Crystal	Case	Method	Remark	Result
Al_In with added H near the a-Al2O3/a-In3GaZn2O8 interface	a-In3GaZn2O8 side of interface 1, d = 2.3 Å	HISS	one site in one model; one charge is only metastable; the glass itself may hold the carrier; the same calculation in HSE06 missed its lab check	(+1/-1) charge transition level above the a-In3GaZn2O8 VBM 3.86 eV
oxygen vacancy with incorporated hydrogen near the interface between amorphous HfO2 and the amorphous In3GaZn2O8 beneath it	a-HfO2 side of interface 1, d = 0.8 Å	DFT-r2SCAN	one site in one model; one charge is only metastable; the passivant doesn't stay bonded at the defect; the defect moves or rebonds away from this site; the same calculation in HSE06 missed its lab check	(+3/+1) charge transition level above the a-In3GaZn2O8 VBM 1.84 eV